DFT results

Calculations on Cu3SrS3O (Pm) with MACE-MPA-0 (machine-learned potential) (remark: doubtful: the cell and its end members may not have kept one structure) yield a ΔE_mix vs. Cmmm SrCu3O4 and Cmmm SrCu3S4 of 32.72 meV atom⁻¹.

With TM, we obtain for Cu3SrS2O2 (Amm2) (remark: doubtful: it includes the strain energy of another functional's geometry) a ΔE_mix vs. Cmmm SrCu3O4 and Cmmm SrCu3S4 of 109.7 meV atom⁻¹.